First-principles data

When AgBSe2 [Cc] (at 4 GPa) is calculated with GGA-PBEsol, the lowest optical phonon at the zone centre (negative if imaginary) is 47.97 cm⁻¹.
We ran r²SCAN on RbCdIrBr4Cl2 [C2] (+1.2% equibiaxial strain in (100)) and found that its lowest optical phonon at the zone centre (negative if imaginary) is 36.08 cm⁻¹, its mean electronic relative permittivity is 3.242 and its long-wavelength refractive index (mean over directions) is 1.801.
We ran SevenNet-l3i5 (machine-learned potential) on CsK2Na2H5 [C2/m] and found that its lowest optical phonon at the zone centre (negative if imaginary) is 48.25 cm⁻¹.
We ran GGA-PBEsol on Hg5Se4Te [R3m] and found that its lowest optical phonon at the zone centre (negative if imaginary) is 15.92 cm⁻¹.